| Compound | Space group | Case | Functional | Theoretical smallest direct gap [eV] |
|---|---|---|---|---|
| (11-20) GeSi2 surface | No. 156 | slab thickness 5.9 Å, H-passivated | HSE06@PBE | 2.157 |